r2SCAN run on polar orthorhombic (Pca21) ZrO2 with Sn on 6.25% of the cation sites, (111) film at +2% biaxial strain, one quasi-random Zr30Sn2O64 cell, uniform polarization reversal with the polar and spacer layers swapping roles (remark: not checked against measurements; another path to the same state is lower) finished: energy barrier to polarisation reversal, ΔEb = 34.8 meV per formula unit